| Compound | Symmetry | Functional | Result |
|---|---|---|---|
| AuYGeTe₃ | P2₁/m | HSE06 | computed least direct gap 1.04 eV; computed band gap with spin-orbit coupling 0.74 eV; computed least direct gap with spin-orbit coupling 0.83 eV |
| C₃₈H₃₀Cl₂O₂P₂Ru | P1̄ | r2SCAN+rVV10 | energy of formation -0.1 eV/atom |
| CoCu₇Sr₂Ba₆O₂₄ | Pmm2 | r2SCAN | magnetisation 0.057 T; spin polarisation at Fermi level -51 % |
| PtCu₂Li₃O₆ | C2/m | r2SCAN | site moments (Cu) 0.83 μB; site moments (Pt) 0.07 μB |